DFT results

According to r2SCAN, NiV (P4/mmm) (-1% strain applied along the [001] axis) has an atomic volume of 11.6 Å³/atom.